First-principles data

Compound  Space group  Method  Cell volume per atom [Å3/atom]
ordered GaTe0.5Se0.5  #10  rev-vdW-DF2  28.0